DFT results

AgSc$_{16}$Mo$_7$O$_{48}$ (silver scandium molybdenum oxide) (Fmmm) by DFT-r2SCAN -> bulk modulus 186 GPa